First-principles data

clean diamond(001)-2×1, neutral N atom on C's site, 1.01 nm² cell
functional: r²SCAN+rVV10
remark: a carrier lies partly on the slab's underside; its electronic state is in doubt; the reference's carrier lies at the surface, so it depends on that one's depth
Bader charge of the N atom (in the second atomic layer): -0.88 e
Bader charge of the N atom (in the third atomic layer (between the dimer rows)): -0.82 e
Bader charge of the N atom (in the fourth atomic layer (between the dimer rows)): -0.82 e
Bader charge of the N atom (in the fourth atomic layer (under a dimer row)): -0.95 e

luzonite Ga$_{3}$AlAs$_{4}$, $\mathrm{N_{i}}$, an ordered alloy
functional: r²SCAN
remark: this charge state isn't settled
Bader charge of the N atom (defect charge +1): -1.72 e

H-covered 4H-SiC(11-20), neutral N atom on Si's site, 1.07 nm² cell
functional: r²SCAN+rVV10
remark: the dopant has lost some of that site's bonds
Bader charge of the N atom (in the fifth atomic layer): -0.73 e